* SrZn2Al5 [Immm], (100) surface, 10.4 Å film: DFT (PBEsol) workfunction 3.82 eV
* ZrSnPtSe₅S [Cm]: rev-vdW-DF2 calculated bandgap 0.44 eV
* Sc₃CoIn₂ [P4/mmm], (110) facet, 9.0 Å thick layer: r2SCAN+rVV10 magnetization M 0.01 Bohr magnetons per atom
* Ca2NiO4 [Fd-3m]: N12 magnetization M 0.57 Bohr magnetons per atom